CuI (space group P4/nmm), +2% uniaxial strain along [110], other dimensions held by PBE+D3(BJ) → energy relative to the unstrained cell 0.896 meV/atom, uniaxial stress, positive in tension 0.596 GPa
Co2CrTiSb2 (space group R3m, No. 160), uniaxial strain ∥ [11-20]: +0.5% by SevenNet-0 (machine-learned potential) → energy relative to the unstrained cell 0.111 meV/atom, uniaxial stress, positive in tension 0.430 GPa
Hg2Cd4SeS5 (space group P3m1, No. 156), +3% isotropic strain within the (11-20) plane by PET-OMAD-S+D3(BJ) (machine-learned potential) → energy relative to the unstrained cell 11.35 meV/atom, mean in-plane stress, positive in tension 2.530 GPa
CuNi3Co4 (space group Pmmm, No. 47), uniaxial ε_[010] = +3%, ε_⊥ = 0 by PET-OMat-S (machine-learned potential) → energy relative to the unstrained cell 7.827 meV/atom, uniaxial stress, positive in tension 7.495 GPa
Ag7Li (space group Fm-3m, No. 225), shear strain of +3% between the [001] and [110] directions by GFN1-xTB (tight binding) → energy relative to the unstrained cell 1.224 meV/atom, shear stress 0.792 GPa
Hf2SnSiO8 (space group I-4m2), +4.5% biaxial strain in the (100) plane by r²SCAN+D3(BJ)-ATM → energy relative to the unstrained cell 51.25 meV/atom, mean in-plane stress, positive in tension 14.47 GPa
Ga3InTe2Se2 (space group P3m1, No. 156), -2.4% (0001) biaxial strain, out-of-plane dimension fixed by PBE+D3(BJ) → energy relative to the unstrained cell 10.53 meV/atom, mean in-plane stress, positive in tension -2.515 GPa
NbTaO5 (space group Pmm2, No. 25), -2% isotropic strain within the (100) plane by PBE → energy relative to the unstrained cell 11.85 meV/atom, mean in-plane stress, positive in tension -6.797 GPa
Zn2Cd4Se3Te3 (space group Cm, No. 8), uniaxial strain ∥ [010]: -3.6% by PET-OMAD-S+D3(BJ) (machine-learned potential) → energy relative to the unstrained cell 5.438 meV/atom, uniaxial stress, positive in tension -1.709 GPa
Mg3PAs (space group Pmm2, No. 25), +1% isotropic strain within the (001) plane by PET-OMat-S (machine-learned potential) → energy relative to the unstrained cell 1.563 meV/atom, mean in-plane stress, positive in tension 1.061 GPa
Pb2Bi2Se5 (space group P-3m1), +2% biaxial strain in the (0001) plane, other dimensions held by rev-vdW-DF2 → energy relative to the unstrained cell 6.342 meV/atom, mean in-plane stress, positive in tension 1.902 GPa
Sn4GeS5Se5 (space group P3m1), -4.5% biaxial strain in the (0001) plane by PBE+D3(BJ) → energy relative to the unstrained cell 45.27 meV/atom, mean in-plane stress, positive in tension -7.333 GPa
Ti2SrBaO6 (space group Fm-3m, No. 225), +1.2% isotropic strain within the (110) plane by CHGNet 0.3.0 (machine-learned potential) → energy relative to the unstrained cell 3.254 meV/atom, mean in-plane stress, positive in tension 3.387 GPa
LiAlPI (space group P63mc), +1% biaxial strain in the (0001) plane by PBEsol → energy relative to the unstrained cell 0.900 meV/atom, mean in-plane stress, positive in tension 0.582 GPa
H3Cu2O3Cl (space group R-3m, No. 166), +2.4% (10-10) biaxial strain, out-of-plane dimension fixed by MACE-MPA-0 (machine-learned potential) → energy relative to the unstrained cell 4.096 meV/atom, mean in-plane stress, positive in tension 2.417 GPa
TaFePb2O6 (space group Pmm2, No. 25), +2% isotropic strain within the (010) plane by PET-OMat-S (machine-learned potential) (remark: not the ground state) → energy relative to the unstrained cell 6.596 meV/atom, mean in-plane stress, positive in tension 3.635 GPa